Formula  Space group  Theory  Remark  Electron effective mass m* [m₀]
ordered Cs0.5Rb1.5PdSe2  Cm  r²SCAN  -  0.78
LaAuAsH  P3m1  GGA-PBEsol  doubtful: the gap is so narrow that the bands may be inverted  0.65